Br₆NaPuSc (P-31c) by r2SCAN+rVV10 => CBM effective mass 3.90 m0
AlBO₄Pb (Pnma) by r2SCAN => CBM effective mass 0.92 m0
K2PbThS4 (P2/m) by r2SCAN+rVV10 => CBM effective mass 1.00 m0
Ag₂SSe₃SnSr (P1) by r2SCAN+rVV10 => CBM effective mass 0.27 m0
Cs₃Ho₃PuS₈ (R-3m) by r2SCAN+rVV10 => CBM effective mass 9.90 m0
K3YIr2O9 (P63/mmc) by r2SCAN => CBM effective mass 2.20 m0
Cs2PtCl4 (P4/mmm) by r2SCAN+rVV10 => CBM effective mass 1.20 m0
CuFeO₇V₂ (C2) by r2SCAN+U => CBM effective mass 8.50 m0
MnN₂Na₂ (Ibam) by r2SCAN => CBM effective mass 1.60 m0
Ag₂BaGeSe₄ (I222) by r2SCAN+rVV10 => CBM effective mass 0.44 m0
H₆LaNaNi (P3m1) by r2SCAN => CBM effective mass 2.20 m0
CsYGeSe3 (P21/m) by r2SCAN+rVV10 => CBM effective mass 0.44 m0
BiO₈PRb₂W (Ibca) by r2SCAN => CBM effective mass 2.40 m0
Rb2NaCdCl5 (Cmc21) by r2SCAN+rVV10 => CBM effective mass 0.52 m0
HfPd₂Sn₂Zr (Pm) by r2SCAN => CBM effective mass 0.57 m0
Ba₃Br₂Gd₂O₅ (I4/mmm) by r2SCAN => CBM effective mass 0.74 m0
Hf₂Se₆Ti (C2/m) by r2SCAN+rVV10 => CBM effective mass 0.59 m0
Cl₄CrNa₂ (P2₁/c) by r2SCAN+U => CBM effective mass 4.00 m0
CaO₆Y₂Zr (R3) by r2SCAN => CBM effective mass 2.10 m0
CsMo2O2(PO4)(P2O7) (P2/c) by r2SCAN+U => CBM effective mass 24.00 m0
C₁₅H₁₄N₂O₂S (P-1) by r2SCAN+rVV10 => CBM effective mass 11.00 m0
Cl₂CsF (P4/mmm) by r2SCAN+rVV10 => CBM effective mass 0.57 m0
CsF₈In₂Mo (P-1) by r2SCAN+U => CBM effective mass 1.30 m0
F₆MgSi (Fm-3m) by r2SCAN => CBM effective mass 0.59 m0
narsarsukite (Na₂O₁₁Si₄Ti) by r2SCAN => CBM effective mass 2.60 m0
F₆Fr₂PbRb (Fm-3m) by r2SCAN => CBM effective mass 8.90 m0
C10H5ClO3 (P-1) by r2SCAN+rVV10 => CBM effective mass 4.00 m0
C2H8Br3CdN (P21/c) by r2SCAN+rVV10 => CBM effective mass 0.74 m0
Br₉O₄Pb₈Tl (P4/n) by r2SCAN+rVV10 => CBM effective mass 0.85 m0
Na3Sn2TaSe6 (C2/m) by r2SCAN+rVV10 => CBM effective mass 1.50 m0
CaN₆Pa₂Sr₃ (C2/m) by r2SCAN => CBM effective mass 0.62 m0
CdCl₆InY (P-31c) by r2SCAN+rVV10 => CBM effective mass 0.77 m0